Calculated properties

Within rev-vdW-DF2, a Cl-for-S substitution (site 7 of 7) in trigonal W4S7Se (space group P3m1) (1 out of 21) is found to have a substitution energy E_sub of 1.57 eV.
B substituting for C in HfZr2CN2 (space group P-3m1) (1 in 4) was studied in PET-MAD-S 1.6 (machine-learned potential), where its substitution energy E_sub equals 0.95 eV.